## Sc2ZrRu [Imm2]
r²SCAN results
Sc 3d PDOS at E_F (states/eV/Sc atom): 0.73
Zr 4d PDOS at E_F (states/eV/Zr atom): 0.85
Ru 4d PDOS at E_F (states/eV/Ru atom): 0.21

## Ag2CdSnS4 [Pm]
r2SCAN+rVV10 results
Ag 4d PDOS at E_F (states/eV/Ag atom): 0.011
Cd 4d PDOS at E_F (states/eV/Cd atom): 0.003
Sn 5s PDOS at E_F (states/eV/Sn atom): 0.002
Sn 5p PDOS at E_F (states/eV/Sn atom): 0.003
S 3p PDOS at E_F (states/eV/S atom): 0.020

## Y3AuAl2 [P4/mmm]
r²SCAN results
Y 4d PDOS at E_F (states/eV/Y atom): 0.79
Au 5d PDOS at E_F (states/eV/Au atom): 0.17
Al 3p PDOS at E_F (states/eV/Al atom): 0.34

## Li4Hg3Bi [I4/mmm]
r²SCAN results
Hg 5d PDOS at E_F (states/eV/Hg atom): 0.011
Bi 6s PDOS at E_F (states/eV/Bi atom): 0.017
Bi 6p PDOS at E_F (states/eV/Bi atom): 0.63